Computed values

According to vdW-DF2, NH$_{2}$ adsorption on TiN(111) carrying a complete O overlayer in the positions of the next N plane (adsorbed without dissociation, 1.08/nm²) (remark: an idealized termination; a bond of the surface opens) has a shortest bond length between an N atom of the adsorbate and an Ti atom of the surface of 1.91 angstrom.